Simulation summary

crystal; space group; functional; result
K2CaCu2Se4; C2/m; r2SCAN+rVV10; "Cu–Se nearest-neighbor distance 2.39 Å; Ca–Se nearest-neighbor distance 2.87 Å; K–Se nearest-neighbor distance 3.29 Å"
Bi4MgO8 (bismuth magnesium oxide); P1; r2SCAN meta-GGA; VB1–VB2 splitting 0.29 eV
RbTiCl5 (rubidium titanium chloride); Imm2; r2SCAN+rVV10; effective mass of electrons along the crystallographic a axis 5.4 m_e
K3Mg2HgF9; P-3m1; r2SCAN meta-GGA; "Mg–F nearest-neighbor distance 1.97 Å; Hg–F nearest-neighbor distance 2.26 Å; K–F nearest-neighbor distance 2.88 Å"